Calculations on CeRuAl (Pnma) with DFT (r2SCAN) yield a N(EF) of 0.88 per eV per atom.

With DFT (r2SCAN), we obtain for zeta′-GaAg2 a N(EF) of 0.31 per eV per atom.

Calculations on BiTh (Pm-3m, #221) with r²SCAN+rVV10 yield a N(EF) of 0.55 per eV per atom.

With DFT (r2SCAN), we obtain for Sn5In (Cmmm, #65) a N(EF) of 0.54 per eV per atom.

Calculations on Mg2CoRuGe2 (Ibam) with DFT (r2SCAN) yield a N(EF) of 0.30 per eV per atom.

Calculations on Au8Mg2Sc (C2/m, #12) with DFT (r2SCAN) yield a N(EF) of 0.29 per eV per atom.

With DFT (r2SCAN), we obtain for AlIrRhTi (F-43m, #216) a N(EF) of 0.50 per eV per atom.

Calculations on ZrTa2C3 (Immm) with DFT (r2SCAN) yield a N(EF) of 0.27 per eV per atom.